r2SCAN+rVV10 predicts that MoTe6O6F30 (P-1) has a mass per unit volume of 4.44 g cm⁻³, a decomposition energy ΔE<sub>d</sub> (compound minus competing phases) of 15 meV atom⁻¹ and a cohesion energy of 3.59 eV atom⁻¹.